DFT results

| crystal | space group | case | theory | result |
|---|---|---|---|---|
| 3R-cuprous aluminate | - | (0001)-oriented surface | r2SCAN | ionisation energy by the slab's functional 3.59 eV; electron affinity by the slab's functional 1.35 eV |
| TlSbO2 | C2/m | - | r2SCAN+rVV10 | formation energy -1.2 eV/atom |
| PtIrGe | Pnma | (102)-oriented surface | r2SCAN | surface energy 1.9 J/m2 |
| ZrTeSe4 | Cmc21 | - | optB86b-vdW | net magnetic moment 0.0 μB/atom |